Computed values

formula & method & remark & segregation energy from the same defect in bulk NiAl (negative if bound) [eV] \\
\hline
diffusion of the substitutional Ru–Ni-vacancy pair along the Σ3 (111)[1$\bar{1}$0] STGB of CsCl-type NiAl & DFT (PBEsol) & not checked against measurements & -0.30 \\